Computed values

crystal  symmetry  case  measured  method  remark  result
the reactant complex of the gas-phase protolysis CuCl + (CH3)3CNH2 → Cu((CH3)3CNH) + HCl  -  singlet  -  ωB97M-V//ωB97X-D3(BJ)  not checked against measurements  ΔH(298 K) relative to separated reactants -176.4 kJ mol⁻¹
the gas-phase dissociative ionization e⁻ + SiMe3(nBu) → SiMe2(nBu)⁺ + CH3 + 2 e⁻  -  -  -  B2GP-PLYP-D3(BJ)//ωB97X-D3(BJ)  not checked against measurements  thermodynamic energy threshold E_thr at 0 K 9.60 eV
amorphous Al2O3 on amorphous InGaZnO4  -  O atom (bonded to 1 Ga at 1.80 Å and 2 Zn at 1.98 to 2.00 Å; 3.3 Å from the defect's centre; 1.2 Å into the amorphous InGaZnO4 from the interface) at an O vacancy with added N (charge +3; spin moment 2 μB; 2.7 Å into the amorphous InGaZnO4 from the interface) in a stack  -  HSE06 ΔSCF  atoms' shifts narrowly missed their lab check; one small model of the interface; the mean of any spin-split line; includes a wider rearrangement of the stack; atoms move off their sites  defect-induced shift in the O 1s binding energy of the same atom 1.53 eV
Ga8Ir3Lu3  Immm, no. 71  r2SCAN-optimized geometry with lattice parameters a < b < c  -  PBEsol + Boltzmann transport with a constant relaxation time  the same calculation in r2SCAN missed its lab check on Hall coefficients for a constant mean free path; the mean Hall coefficient's sign depends on the scattering that is assumed; so anisotropic that a polycrystal's value can lie far from the mean  ordinary RH (B ∥ a, B → 0, 295 K) -5.85 ×10⁻¹⁰ m³/C; ordinary low-field Hall coefficient RH for B ∥ b at 295 K (negative for electrons) -1.70 ×10⁻¹⁰ m³/C; ordinary Hall resistivity per unit field ρH/B at 295 K for weak B along c (negative for electron-like conduction) -0.938 ×10⁻¹⁰ m³/C; orientation-averaged normal Hall coefficient at 295 K (low field, negative for n-type conduction) -2.83 ×10⁻¹⁰ m³/C
InAs (F-43m) with Ge on 6.25% of the In sites (1.1×10²¹ cm⁻³)  -  periodic array of neutral dopants, at the undoped r2SCAN+rVV10 lattice, no spin-orbit coupling  -  HSE06 on r2SCAN geometries  not checked against measurements  height of the Fermi level above the conduction band bottom for rigid-band doping of the pure crystal to the same free-electron density 1.501 eV; rigid-band DOS at EF of the host at the same n-type carrier concentration 5e+21 per eV per cm³
Ge-I  -  selenium at a substitutional site, N↑ − N↓ equivalent to 0 μB at q = +2 and 1 μB at q = +1  Ge (Fd-3m): defect level above the valence band = 0.22 eV (single crystal, for Se, double donor, singly ionised Se+ level, Fermi level spectroscopy), defect level below the conduction band = 268 meV (for Se, substitutional double donor, neutral state D0 (0/+))  DD-r2SCAN  -  transition level ε(+/2+) measured from the VBM 0.20 eV; transition level ε(+/2+) measured down from the CBM 0.50 eV
the first transition state in the aqueous cleavage of the Si-O bond of Si(OH)3-OSi(OH)3 (a cluster model of SiO2) by acid hydrolysis with H3O⁺  -  2 further explicit waters, etchant at 1 mol/L, associative path; at this point: Si-O forms and H transfer  -  B3LYP-D4/C-PCM  -  distance between the central Si and the leaving O 1.774 Å; magnitude of the imaginary vibrational frequency 425 cm-1; incipient Si–O bond length 2.131 Å; angle θ between the incipient bond and the bond to the leaving group (LG) 178 deg
clean (100) surface of TiN  -  O atom (bonded to 2 H, and to Ti of the surface) of intact adsorbed H2O, at a coverage of 0.86/nm²  -  RPBE ΔSCF on r2SCAN+rVV10 geometries  not checked against measurements  ΔEB(O 1s) relative to O bound to 2 H in H2O(g), with the adsorbate-free work function φ added to the Fermi-referenced EB -3.19 eV
4H-SiC  -  zinc substitutional on silicon, 4H polytype, neutral defect on the hexagonal Si site with 2 unpaired electrons, orientational average  -  r2SCAN + T-matrix and Boltzmann transport  this method missed its lab check; leaves out scattering by the defect's spin or reorientation; rough, as it's largely extrapolated to long waves; rough, as its electronic state depends on the k-points  lattice thermal conductivity at 300 K for a defect concentration of 1 × 10²¹ cm⁻³ 68.4 W m⁻¹ K⁻¹
InGaZnO4  P2/m  Hf on In's site next to interstitial O, Ga and Zn ordered in rows, charge -1, on the O site with 1 Zn at 1.98 Å and 3 In at 2.15 to 2.17 Å and the In site with 6 O at 2.15 to 2.21 Å, atom: Zn with 6 O at 2.02 to 2.45 Å, 1.9 Å from the defect  -  r2SCAN ΔSCF  such values missed their lab check, which had only other elements  Zn 2p core-level binding energy shift from the defect-free crystal -0.60 eV; Zn 2p initial-state CLS vs. defect-free bulk -0.63 eV; ΔEB(Zn 2p) due to final-state effects (vs. the pristine host) 0.03 eV
amorphous phase of In-Ga-Zn-O with 5:1:6 cation stoichiometry  -  O atom (bonded to 2 In and 1 Zn; 2.70 Å from the defect) at an O vacancy holding one H (charge +1; as H on metal; the missing O was bonded to 1 In, 1 Ga and 1 Zn; nearest metals Ga at 1.8 Å, Zn at 2.0 Å, In at 2.5 Å, Zn at 3.3 Å and In at 3.8 Å)  -  HSE06 on r2SCAN geometries  such values missed their lab check; a learned potential made the glass  ¹⁷O quadrupole coupling C_Q (eQV_zz/h) 5.72 MHz
(001) SnF4 surface  -  reaction Sn* + F* + HI(g) → SnI* + HF(g) at a top Sn atom (originally bonded to 6 F), A = 1.65 nm² per surface cell  -  RPBE//r2SCAN+rVV10  not checked against measurements  reaction energy of the ligand uptake step -0.47 eV
OH-terminated amorphous SiO2 (4.1 OH nm⁻²)  -  etch step (*O)2SiF2 + CF2(g) → (*O)SiF2-CF2-*O (CF2 inserting into the Si-O back bond; once the site has reacted with 1 HF), site starting with two Si–F bonds (1.57, 1.58 Å) and two Si–O bonds (1.59, 1.61 Å) on one Si, rupture of the 1.61 Å bond, 1.45 nm² per cell  -  r2SCAN+rVV10  one patch of a glass that a learned potential made; one site of one small amorphous model; the surface is metastable, as it has a lower form  E_HOMO − E_vac of the slab before reaction -8.03 eV; lowest unoccupied level of the slab relative to the vacuum level before reaction -1.70 eV; outward dipole moment of the cell with the products adsorbed, relative to the unreacted surface -0.06 e Å
the aqueous cleavage of the Ti-N bond of TiF3-NH2 (a cluster model of the oxidised surface of a nitride of Ti) by F⁻  -  3 further explicit waters, etchant at 1 mol/L, a path on which the metal first binds the new group  -  r2SCAN-D4/SMD//B3LYP-D4  this method missed its lab check; the change with temperature is unreliable; the metal has fewer neighbors than in many solids, so may react far more easily than its film; the metal may hold too few waters; ωB97M-V's barriers on metals are below measured ones  log10(k_Eyring/s⁻¹) per bond at 80 °C with 1 mol/L etchant 7.2
Sc-doped wurtzite GaN with Sc on 33.3% of cation sites, filling adjacent (0001) planes one after another  -  fully relaxed Ga32Sc16N48 supercell  -  r2SCAN+rVV10  -  mean atomic charge of Sc from Bader analysis 1.86 e; mean atomic charge of Ga from Bader analysis 1.65 e; mean atomic charge of N from Bader analysis -1.72 e
an adlayer of atomic Cl on Mo/N-terminated β-Mo2N(001)  -  1.08 nm² cell  -  optB88-vdW//rev-vdW-DF2  not checked against measurements; a forced packing, past saturation  integral formation energy per adsorbate at 12.0 nm⁻², referred to gaseous Cl2 -1.85 eV
W17O47  P2/m  -  -  rev-vdW-DF2  not checked against measurements; open d shells are described poorly without a U  enthalpy of formation -2.27 eV per atom
substitutional Hf at the Al site 2.1 Å below the Al/Co-terminated CoAl(110) surface  -  -  -  RPBE on rescaled rev-vdW-DF2 geometries  the same calculation in rev-vdW-DF2 missed its lab check on pure metals  E_sub (Hf replacing Al, solid Hf and Al as references) 0.32 eV; ΔE_seg (this site minus the equivalent site at 4.1 Å depth) -0.23 eV
BN  F-43m  Zr on B's site, charge +1  -  r2SCAN  -  direction-independent on-site spring constant k of zirconium 41.6 eV/Å²
gaseous Ni(CO)3(PF3)  -  name: tricarbonyl(trifluorophosphine)nickel  -  r2SCAN-D4//ωB97X-D3(BJ)  not checked against measurements  AEA 0.60 eV; anion vertical electron detachment energy (VEDE) 2.83 eV
β-Si3N4  P63/m, no. 176  boron substitutional on silicon paired with a boron substitutional on silicon, charge -1, spin 1/2, about Cs symmetry, nucleus: B with 4 N at 1.56 to 1.73 Å, part of the defect, 1.73 Å from the atom with the most spin  -  PBEsol on HSE06 geometries  -  ¹¹B Fermi contact term A_iso -12.8 MHz; b(¹¹B) (A∥ = a + 2b) 1.55 MHz; ¹¹B quadrupolar coupling constant CQ 0.62 MHz; net unpaired spin inside the atomic Voronoi polyhedron -0.007 electrons
H-elimination step cyclo[CH(O)CH2CH2CHCHCH]* → cyclo[CCHCH(O)CH2CH2CH]* + H* on an W(110) slab  -  -  -  optB88-vdW//rev-vdW-DF2  not checked against measurements  reaction energy at infinite separation of the adsorbed species -0.54 eV
reactant complex (RC) for the insertion reaction WO2Cl2 + SiF2 → WO2(SiClF2)Cl in the gas phase  -  S = 0  -  ωB97X-D3(BJ)  -  entropy relative to the separated reactants at 298 K and 1 bar -166.3 J/(mol K); W···F separation in the additional bonding contact between the reactants 2.33 Å; bond order (Mayer) of the additional W···F bonding interaction between the reactants 0.21; O···Si separation in the additional bonding contact between the reactants 1.98 Å; bond order (Mayer) of the additional O···Si bonding interaction between the reactants 0.53; sum of Hirshfeld charges on the atoms of the first reactant 0.12 e
gas-phase dissociation GaH(NEtMe) → Ga(NEtMe) + H  -  -  -  PBE0-D3(BJ)//ωB97X-D3(BJ)  not checked against measurements  bond dissociation energy at 0 K 1.30 eV
amorphous phase of In-Ga-Zn-O with 3:1:2 cation stoichiometry  -  In atom (bonded to 6 O; 2.92 Å from the defect) at interstitial H (charge +1; as a hydroxyl; nearest metals In at 2.6 Å, In at 2.7 Å, In at 2.8 Å, Ga at 2.8 Å and In at 2.9 Å)  -  LAK on r2SCAN geometries  such values missed their lab check, which had only other elements; a learned potential made the glass  indium-115 quadrupolar coupling C_Q 231 MHz
bare alpha-Al2O3 (0001)  -  Ru atom (bonded to 10 C, and to Al of the surface) of intact adsorbed RuCp2, at a coverage of 0.73/nm²  -  PBEsol ΔSCF on r2SCAN+rVV10 geometries  its lab check passed, but had no case like this; its calibration, in a metal, may not carry over; less sure for a transition metal in a compound  Ru 3d5/2 core ionization energy (relative to the vacuum level of the surface with no adsorbate, calibrated using one experimental peak) 286.20 eV
Ge dangling bond back-bonded to three O atoms near the GeO2/Ge(001) interface  -  3.7 Å into the amorphous GeO2 from interface 2, total charge 0, reaction: Ge• + NH3 → Ge-NH2 + H  -  HSE06  one path at one site in one model; the bonds that change differ from those named; an end point may not be fully relaxed; the end is hardly a minimum; the products have a lower arrangement; not checked against measurements  reverse activation energy 0.01 eV
an isolated pair of neutral H and Os atoms  -  lowest electronic state found  -  scalar-relativistic r2SCAN  -  gap from the lowest to the next electron configuration found with the atoms 0.35 Å apart 0.17 eV; gap from the lowest to the next electron configuration found with the atoms 0.4 Å apart 0.14 eV; gap from the lowest to the next electron configuration found with the atoms 0.45 Å apart 0.13 eV; gap from the lowest to the next electron configuration found with the atoms 0.5 Å apart 0.11 eV; gap from the lowest to the next electron configuration found with the atoms 0.6 Å apart 0.07 eV; gap from the lowest to the next electron configuration found with the atoms 0.7 Å apart 0.02 eV
an isolated pair of neutral Ga and Ba atoms  -  lowest electronic state found  -  scalar-relativistic r2SCAN  -  E(HOMO) at a distance of 0.3 Å -2.36 eV; E(HOMO) at a distance of 0.35 Å -2.48 eV; E(HOMO) at a distance of 0.4 Å -1.85 eV; E(HOMO) at a distance of 0.45 Å -4.03 eV; E(HOMO) at a distance of 0.5 Å -3.09 eV; E(HOMO) at a distance of 0.6 Å -3.33 eV
gas-phase dissociative ionization e⁻ + AlCl2(SMe) → AlCl(SMe) + Cl⁺ + 2 e⁻  -  -  -  ωB97M-V//ωB97X-D3(BJ)  not checked against measurements  thermodynamic energy threshold E_thr at 0 K 18.06 eV
gas-phase dissociation Sb2 → Sb + Sb  -  parent molecule: diantimony  -  CCSD(T)//ωB97X-D3(BJ)  not checked against measurements  bond dissociation energy at 0 K 2.60 eV
otherwise H-passivated Si(001) 2×1 strained −1.5% in plane  -  reaction Cl* + H* → HCl(g) (recombinative desorption) with one atom from each of two neighbouring top atoms that aren't dimerised (SiH-Cl and SiH-H), lateral cell area of 2.29 nm²  -  ωB97M-V//r2SCAN+rVV10  r2SCAN+rVV10 missed its lab check on barriers; a lower path may exist  energy barrier 2.33 eV; barrier for the back reaction of the adsorbed products 1.50 eV